PKU-5 (Al4B6O15) / HSE06 / theoretical band gap 7.82 eV
CaNi5Zn7 (Imm2), (001) surface, no spin / r2SCAN / γ_surf 1.31 J/m2
Dy2 S2 Te1 (Immm, No. 71) / HSE06 (remark: 4f levels left out) / theoretical direct band gap 2.92 eV
TlFeMo2O8 (P-3) / r2SCAN+U+rVV10 / net magnetization 0.00 μB per atom
As1 B1 F1 H4 N1 O4 (Cc, No. 9) / G₀W₀@r2SCAN / theoretical G₀W₀ quasiparticle band gap 8.51 eV
Ni2 Pt3 Sr1 (21-31) (P6/mmm, No. 191) / r2SCAN / γ_surf 1.71 J/m2
Ir1 O4 Sr2 (111) (Pbam, No. 55) / r2SCAN / ionisation energy 2.65 eV
Bi4 Ge1 S7 (P-3m1, No. 164), indium-for-germanium substitution / a hydrogen-like model (on r2SCAN+rVV10's band mass) (remark: a hydrogen-like estimate) / donor level below the CBM (HSE06) 0.00 eV / HSE06 energy separation between the deepest defect level and the nearest band edge 0.00 eV
Ti2Sn3O10 (Cmm2), Cu on Ti's site / the study of a defect (r2SCAN, against HSE06's band edges) / defect formation energy for a midgap Fermi level, minimized over the allowed atomic chemical potentials 1.53 eV
Ga16 Mo7 O48 S1 (100) (Fmmm, No. 69) / r2SCAN (remark: may be polar) / γ_surf 0.75 J/m2
Ru1 Y1 (Pm-3m, No. 221), non-spin-polarized / r2SCAN / average volume per atom 19.5 Å3/atom
CsRh2As2 (I4/mmm), (001) surface / the study of adsorption in HSE06+D4 (starting from r2SCAN's structures) / HSE06+D4 adsorption energy of hydrogen 0.68 eV / CO adsorption energy (HSE06+D4) -0.43 eV / E_ads(H) − E_ads(CO) (HSE06+D4) 1.11 eV
Pd1 Sc4 Te1 (Pnma, No. 62) / r2SCAN / D_calc 5.23 g/cm^3 / signed distance to the hull of all other phases (positive above) 18 meV atom⁻¹ / cohesive energy (E_coh) 4.52 eV atom⁻¹ / Fermi-level density of states 0.76 per eV per atom
Ga2 S1 Si1 (I-42d, No. 122) / r2SCAN / D_calc 3.85 g/cm^3 / signed distance to the hull of all other phases (positive above) 51 meV atom⁻¹ / cohesive energy (E_coh) 3.66 eV atom⁻¹
Mg3 Pd1 (P6_3cm, No. 185) / r2SCAN / D_calc 3.90 g/cm^3 / signed distance to the hull of all other phases (positive above) 3 meV atom⁻¹ / cohesive energy (E_coh) 2.73 eV atom⁻¹ / Fermi-level density of states 0.45 per eV per atom
Er2GeO5 (C2/c) / HSE06 (remark: 4f levels left out) / theoretical band gap 5.72 eV
Mn2 O7 Y2 (211) (Fd-3m, No. 227) / r2SCAN (remark: with the H2O split) / H2O adsorption energy at a metal or metalloid cation site -3.35 eV
Ge64 O1 (Cm, No. 8), non-spin-polarized / r2SCAN+rVV10 / D_calc 5.31 g/cm^3 / cohesive energy (E_coh) 4.06 eV atom⁻¹
F1 Lu1 O3 Se1 (P2_1/m, No. 11) / r2SCAN / D_calc 5.56 g/cm^3 / signed distance to the hull of all other phases (positive above) 2 meV atom⁻¹ / cohesive energy (E_coh) 5.25 eV atom⁻¹
Ca1 Hg2 (10-11) (P6/mmm, No. 191) / r2SCAN+rVV10 / γ_surf 0.79 J/m2
Al1 Cu1 S4 Zn2 (I-4, No. 82) / HSE06 / theoretical direct band gap 3.05 eV
Ru2 W1 (I4_1/amd, No. 141) / r2SCAN / G 132 GPa / modulus of elasticity 350 GPa
Mg1 Nb2 Ru3 (10-13) (P-3m1, No. 164) / r2SCAN / γ_surf 2.55 J/m2
Ga2 La1 Mg5 (010) (Immm, No. 71) / r2SCAN+rVV10 / WF 3.28 eV
telluronevskite (Bi3TeSe2) (P-3m1), (0001) surface / r2SCAN+D4 / γ_surf 0.12 J/m2
Ga3 Rb1 (101) (I-4m2, No. 119) / r2SCAN+rVV10 (remark: may be polar) / γ_surf 0.59 J/m2
Pd7 Se4 (P2_12_12, No. 18) / r2SCAN / G 29 GPa / modulus of elasticity 81 GPa
Sr(N3)2 (Fddd) / r2SCANh / theoretical band gap 4.88 eV
Al4 C5 Ta2 (R-3m, No. 166) / r2SCAN / degree of elongation of the equilibrium particle shape 1 / Wulff shape flatness 1.43 / Wulff area ratio A_{hkl}/A_total for the dominant form 62 % / mean specific surface energy of the Wulff polyhedron 1.458 J/m2 / formation energy ΔEf for a 5 nm crystallite -0.198 eV atom⁻¹ / sphericity of the Wulff shape 0.83
ordered W0.5Mo0.5Si2 (110) (P4/mmm, No. 123) / r2SCAN / WF 4.17 eV
rock-salt CaS (Fm-3m), (100) surface, sites: 1 / RPA, on RPBE's structures / E_ads(H) from the RPA 2.09 eV
O3 Sn2 Sr1 (Pcca, No. 54), vanadium-for-strontium substitution / the study of a defect in HSE06 (with r2SCAN+rVV10's lattice and size correction) / donor level below the CBM (HSE06) 1.28 eV / HSE06 energy separation between the deepest defect level and the nearest band edge 1.28 eV